intermediate in the gas-phase addition of BH3 to MoO2Br2 to form MoH(O)(BH2O)Br2, singlet, with both the reactant and the product bonds
functional: PW6B95-D3(BJ)//ωB97X-D3(BJ)
remark: not checked against measurements
ΔH(298 K) relative to separated reactants: -89.5 kJ mol⁻¹

amorphous InGaZnO4 with a low mass density of 5.24 g cm⁻³, nearest metal to an H on metal at an O vacancy holding one H (charge -1; with two electrons trapped on metals)
functional: HSE06 ΔSCF on r²SCAN geometries
remark: not checked against measurements; a learned potential made the glass; without the cell's charged background, about 0.2 eV higher per unit of positive charge; some sites may ionize in a larger cell; most sites are probably less stable than at charge +1
Zn 2p ⟨ΔEb⟩ over 8 Zn sites (zero at the mean Zn binding energy of the film without defects): 0.01 eV
Zn 2p BE shift vs. the defect-free film's Zn mean (lowest of 8 Zn sites): -0.63 eV
Zn 2p chemical shift with respect to the average Zn 2p binding energy in the defect-free film, highest of 8 sites where that atom is zinc: 0.55 eV

amorphous HfO2 with 6.7 OH per 100 Å² of surface, reaction O-H* + EtI → O-C2H5* + HI (EtI = iodoethane), 1.19 nm² surface unit cell
functional: rev-vdW-DF2//r²SCAN+rVV10
remark: not checked against measurements; one patch of a glass that a learned potential made
reaction energy with the products still adsorbed, referenced to the separated reactants: -0.11 eV
overall reaction energy, separated reactants to separated products: 0.29 eV
E_des of the gaseous product: 0.40 eV

ReAl6 (Cmcm), after r2SCAN structural relaxation, unit cell with b < a < c
functional: r2SCAN
resistivity–mean free path product for transport along a, constant-λ approximation: 50.3 ×10⁻¹⁶ Ω m²
(ρ₀λ)_b, constant mean free path: 25.8 ×10⁻¹⁶ Ω m²
(ρ₀λ)_c, constant mean free path: 21.8 ×10⁻¹⁶ Ω m²
resistivity × mean free path (constant MFP, based on direction-averaged conductivity): 28.7 ×10⁻¹⁶ Ω m²

W(110) (clean surface), reaction aniline → C6H6N* + H* (by C-H scission), 1.13 nm² surface unit cell
functional: rev-vdW-DF2//r²SCAN+rVV10
remark: not checked against measurements
reaction energy with the products still adsorbed, referenced to the separated reactants: -3.28 eV

the gas-phase reaction cyclo[C(CH(CH3)2)CH2CH2C(CH3)CHCH] → cyclo[C(C(CH2)(CH3))CH2CH2C(CH3)CHCH] + H2
functional: optB88-vdW//PBE0-D3(BJ)
remark: not checked against measurements
ΔH_298K of reaction: 85.8 kJ mol⁻¹

2H-WS2, iridium incorporated on the tungsten sublattice, growth conditions chosen to minimise the dopant's formation energy, chemical potentials of -0.39 eV (Ir) and -1.54 eV (W) referenced to the elements
functional: r²SCAN+rVV10 with HSE06 band edges
remark: a lower state may be missing; not checked against measurements
formation energy at the VBM for charge state -2: 5.48 eV

Ru(0001), with a quarter layer of O in hcp hollows (2×2), C atom (bonded to 3 H and O; one of 4 alike) of intact adsorbed Hf(OMe)4, coverage 0.99 per nm²
functional: PBEsol ΔSCF on r²SCAN+rVV10 geometries
remark: not checked against measurements
core-level C 1s binding-energy shift (relative to C bonded to 3 H and O in gaseous Hf(OMe)4, after adding the adsorbate-free surface's work function): -0.89 eV

clean TiN(100) surface, bis(ethylcyclopentadienyl)ruthenium adsorbed on a full inhibitor layer of hexanethiol (bound by HexSH → C6H13S* + ½ H2; 5.6 per nm²), less one molecule per cell,, 1.78 nm² surface unit cell
functional: rev-vdW-DF2//r²SCAN+rVV10
remark: not checked against measurements
molecular adsorption energy (negative if bound): -0.56 eV

Mg and Ti co-doped wurtzite GaN (12.5% and 12.5% of cation sites, respectively), zero stress, one Ga36Mg6Ti6N48 special quasirandom structure (SQS)
functional: LDA
remark: not checked against measurements
√(C33^D/ρ): 7.65 km/s

Ti(CH3)Cl* decomposition to Ti(CH3)* + Cl* on the Si termination of C49-TiSi2(021) in the a < c < b cell setting
functional: optB88-vdW//rev-vdW-DF2
remark: the same calculation in rev-vdW-DF2 missed its lab check
reaction barrier measured from the adsorbed reactant: 0.81 eV

gas-phase dissociative electron attachment e⁻ + AlH2(SMe) → AlH(SMe)⁻ + H
functional: PBE0-D3(BJ)//ωB97X-D3(BJ)
remark: not checked against measurements
thermodynamic threshold energy at 0 K: 1.92 eV

isolated neutral S–Lu diatomic system, lowest state found, impact parameter b = 0, vs. Ecm
functional: scalar-relativistic CCSD(T)
remark: not checked against measurements; less sure, as one determinant describes the pair poorly
minimum approach distance at an energy of 100 eV: 1.044 angstrom

amorphous In-Zn mixed oxide with a molar In-to-Zn ratio of 2:1, H atom (neighbours Zn at 1.74 Å (which has 3 O), In at 1.90 Å (5 O); nearest O at 2.46 and 2.48 Å) at an O vacancy holding one H (charge -1; as H on metal; the missing O was bonded to 3 In and 1 Zn; nearest metals Zn at 1.8 Å, In at 1.8 Å, In at 2.2 Å, Zn at 2.9 Å and In at 3.2 Å)
functional: r2SCAN
remark: such values missed their lab check, which had only other elements; a learned potential made the glass; it may ionize in a larger cell; metals trap two of the electrons, and in HSE06 such forms are almost never as stable as charge +1
C_Q(²H): 0.052 MHz
quadrupolar asymmetry parameter ηQ: 0.39

dissociation step *Mo(C2H4)F4 → *MoF4 + *C2H4 on the (110) facet of Mo
functional: harmonic transition-state theory on r²SCAN+rVV10//rev-vdW-DF2
remark: the same calculation in rev-vdW-DF2 missed its lab check on barriers; the saddle has no imaginary mode on a rigid slab
log10 kf(200 °C) in s⁻¹: 6.0
log10 kf(300 °C) in s⁻¹: 7.3
log10 kf(400 °C) in s⁻¹: 8.1
300 °C reverse rate constant per site at unit coverages, log10(k/s⁻¹): 2.0

bilayer of GaSe-type In2SSe (Se-In-In-S from the bottom) on InSe in AbbA CbbC stacking, registry given bottom first, anions in caps, strained to a shared lattice constant a
functional: HSE06-D3(BJ) on r²SCAN+rVV10 geometries
remark: not checked against measurements; sensitive to the layer spacing, which this method didn't relax
energy relative to AbbA BaaB stacking: -8.00 meV per unit cell